Computed values

[r2SCAN] CoRuPt2Ni3 (space group Imm2): mean nearest-neighbour (NN) distance of ruthenium for a coordination number of 12 = 2.648 Å
[r2SCAN] NiCu6Ru2 (space group Immm): mean nearest-neighbour (NN) distance of ruthenium for a coordination number of 12 = 2.587 Å
[PBEsol] W2Mo2RuRhCo10 (space group Imm2): mean nearest-neighbour (NN) distance of ruthenium for a coordination number of 12 = 2.549 Å
[PBEsol] Co8Fe3Ru3Ni2 (space group Fmm2): mean nearest-neighbour (NN) distance of ruthenium for a coordination number of 12 = 2.489 Å